rev-vdW-DF2 with HSE06 band edges predicts that Ba on Pb's site in PbZrO3 in Pbam (on the 4h site with 8 O neighbours at a mean 2.73 Å, with the pure elements as reservoirs) (remark: not checked against measurements) has a defect formation energy at mid-gap of -4.21 eV and a most stable charge state with the Fermi level at midgap of 0.00 e.